Q: What does GAM give for the (11-20) surface of Sc6TaO12 [R-3] (9.2 Å film)?
A: The ionization energy is 5.19 eV.

Q: What does EV93 give for the ordered Cd0.8Hg0.2S0.2Te0.8(11-20) surface [R3m, no. 160] (t_film = 6.8 Å)?
A: The ionization energy is 4.97 eV.

Q: What does r²SCAN give for a sheet of WSSe?
A: The ionization energy is 5.58 eV.

Q: What does mTASK give for the lead monoselenide(11-20) surface [P63/mmc, no. 194] (t_film = 8.4 Å)?
A: The ionization energy is 4.46 eV.

Q: What does SCAN+rVV10 give for the magnesium boronitride(110) surface [P4/mmm, no. 123] (t_film = 10.9 Å)?
A: The ionization energy is 3.88 eV.

Q: What does MGGAC give for a (110) film of lead hexafluorozirconate (around 9 angstroms thick, outermost fluorine swapped out for bromine)?
A: The ionization energy is 7.80 eV.

Task: estimate the optPBE-vdW result for a sheet of LiZnCl3 (lithium zinc chloride) [C2/m, no. 12] (1-layer-thick film).
Answer: ionization energy 8.08 eV

Q: What does optPBE-vdW give for the (110) facet of K2LiInAs2 (potassium lithium indium arsenide) [Cmce, no. 64] (t_film = 14.8 Å)?
A: The ionization energy is 3.79 eV.

Task: estimate the LDA+U result for Sb on the Pt site in a sheet of MnPt3O8 (manganese platinum oxide) (substituted fraction x = 1/9).
Answer: ionization energy 6.61 eV

Q: What does LAK give for the barium hexafluorostannate(001) surface [Fm-3m, no. 225] (t_film = 13.6 Å)?
A: The ionization energy is 9.21 eV.

Task: estimate the r²SCAN result for the trirutile-type lithium hexafluorogermanate(101) surface (t_film = 8.1 Å).
Answer: ionization energy 9.34 eV

Task: estimate the HISS+SOC result for a sheet of Al2Te5 [C2/m] (1 layer).
Answer: ionization energy 5.45 eV

Q: What does HISS give for the tripotassium orthovanadate(100) surface [I-42m, no. 121] (t_film = 5.6 Å)?
A: The ionization energy is 5.19 eV.

Task: estimate the HLE17 result for a sheet of GeBi2S4 [R-3m] (2 layers).
Answer: ionization energy 7.60 eV

Task: estimate the r²SCAN result for the (11-20) facet of ZnWN2 (zinc tungsten nitride) [P63/mmc, no. 194] (t_film = 5.8 Å).
Answer: ionization energy 3.93 eV

Q: What does r²SCAN+rVV10+SOC give for a sheet of rhenium ditelluride [P-1, no. 2] (1-layer-thick film)?
A: The ionization energy is 4.73 eV.